Computed values

BaHfAs$_{2}$O$_{8}$ (C2/m, no. 12); r2SCAN meta-GGA; V/N 15.9 Å³ per atom
ordered Sr$_{0.5}$Ca$_{0.5}$N$_{2}$ (C2, no. 5), uniaxially strained by +2% along [010]; HSE06 hybrid DFT; V/N 14.3 Å³ per atom